Simulation summary

## MgPd<sub>2</sub> (Pnma)
r²SCAN, quasi-harmonic to first order results
mean linear thermal expansion at 300 K by r2SCAN: 13.7 10⁻⁶/K
mean linear thermal expansion from 300 to 1000 K by r2SCAN: 14.4 10⁻⁶/K
mean Grüneisen parameter at 300 K by r2SCAN: 2.00
thermal pressure coefficient at 300 K by r2SCAN: 5.10 MPa/K